- monoclinic intermetallic Sc₃Cu₂Ga₉ (C2/m), Zr incorporated on the Sc sublattice (next to 2 Cu and 10 Ga), 1 of 6 replaced: r²SCAN lattice parameter along the a axis 10.63 Å, b-axis lattice constant 11.69 Å, lattice parameter c 3.988 Å, average distance from the impurity site to the 12 nearest atoms 2.972 Å, relative change in mean atomic volume -0.017 %
- intermetallic YIr₄Ga₆, slab cut parallel to the (001) plane, film thickness ~9 Å, plane indexed on the ordered lattice, Cd replacing the outermost Ga atoms: vdW-DF2 vacuum work function 3.94 eV
- monoclinic GeO₂ (germanium oxide) (C2/m), (001) facet, 10.5 Å thin film: r²SCAN surface energy per unit area 0.71 J m⁻²
- rhombohedral intermetallic MgIn₈Bi₆ (R3̄), neutral In self-interstitial, 30-atom cell, chemical potentials of the pure elements: r²SCAN formation energy 0.26 eV
- orthorhombic indium gallium aluminum antimonide In₂GaAl₃Sb₆ (Pmm2), neutral Sb antisite on the Al site (site 1 of 2), 48-atom cell, chemical potentials of the pure elements: PBEsol formation energy 1.51 eV
- monoclinic Sr₅N₂S₂ (C2/m), (110) facet, 13.4 Å thin film: PBEsol electron affinity (EA) 2.43 eV
- yttrium manganese palladium silicide YMnPdSi₂, slab cut parallel to the (100) plane, ca. 8 Å thick, outermost manganese exchanged for copper: PBEsol computed band-gap energy 0.00 eV
- monoclinic indium aluminum arsenide In₅Al₃As₈ (Pm), neutral In antisite on the As site (site 3 of 8), 32-atom supercell: HSE06 computed ε(lowest unoccupied) − ε(highest occupied) 0.000 eV
- Sc5Ir3 (P63/mcm), neutral Sc-on-Ir antisite, 32-atom cell, Sc-rich: r2SCAN+SOC (remark: doubtful: it includes the strain energy of another functional's geometry) formation energy 1.04 eV
- cubic strontium zirconium aluminum oxide Sr₂ZrAlO₆ (Fm3̄m), Ti incorporated on the Zr sublattice, 1 of 4 replaced: WC (remark: doubtful) total magnetization of the cell 0.002 μB
- orthorhombic Rh₅Ge₂Si (Pbam): rev-vdW-DF2 density of states N(E) averaged over approximately EF ± 0.4 eV 0.515 states/eV per atom
- V2Co5Ni (I4/mmm): SevenNet-l3i5 (machine-learned potential) formation energy -0.20 eV per atom
- trigonal PdTe₂ (palladium ditelluride) (P3̄m1): optB86b-vdW density of states N(E) averaged over approximately EF ± 0.4 eV 0.492 states/eV per atom
- Cr2GaC (R-3m): TM density of states N(E) averaged over approximately EF ± 0.2 eV 0.624 states/eV per atom, average vF 2.621 10⁵ m/s, degree of spin polarisation around EF -14.43 %, maximum local spin moment 0.889 μB
- triclinic Re₂SSe₃ (P1̄): r2SCAN+D3(BJ) effective mass of electrons 0.77 m_0
- FeSi2 (Cmce), Na substituting for Si (site 1 of 2), 1 in 16: PBEsol (remark: doubtful: the moment doesn't fit the electron count, so bands are partly filled on this k-mesh) total magnetization of the cell 0.588 μB, maximum local spin moment 0.148 μB
- tetragonal gallium tin telluride Ga₂SnTe (I4̄2d), (110) facet, 13.1 Å thin film: HSE06 computed band-gap energy 0.93 eV
- Pd (Fm-3m): OFR2 density of states N(E) averaged over approximately EF ± 0.4 eV 1.794 states/eV per atom
- cubic intermetallic SnAu (Pm3̄m), (110) facet, 9.9 Å thin film: PBEsol+D3(BJ) (remark: doubtful: it includes the strain energy of another functional's geometry) surface energy per unit area 1.13 J m⁻²
- Ta2Mo2CN3 (P3m1), W substituting for Mo (next to 3 C and 3 N), 12.5% W: r²SCAN (remark: doubtful: the cells may differ in a second way, such as a distortion that only some of them made, so their differences needn't come from the stated change) lattice parameter along the a axis 2.912 Å, lattice parameter c 11.53 Å, average distance from the impurity site to the 6 nearest atoms 2.209 Å, relative change in mean atomic volume 0.153 %
- YRh2Bi2 (Pmmn): r²SCAN lattice parameter along the a axis 4.621 Å, b-axis lattice constant 4.806 Å, lattice parameter c 10.11 Å
- trigonal Hf₂Ti₂S₅Se₃ (P3m1), Nb incorporated on the Hf sublattice (site 1 of 2), 1 of 8 replaced: r2SCAN+D3(BJ) lattice parameter along the a axis 3.555 Å, lattice parameter c 23.62 Å, average distance from the impurity site to the 6 nearest atoms 2.542 Å, relative change in mean atomic volume -1.107 %
- rhombohedral intermetallic SrNiCu₂ (R3m), (112̄0) facet, 8.2 Å thin film: HSE06 computed band-gap energy 0.00 eV
- orthorhombic yttrium nickel silicide Y₃Ni₂Si₂ (Immm), (010) facet, 4.1 Å thin film: PBEsol surface energy per unit area 1.53 J m⁻²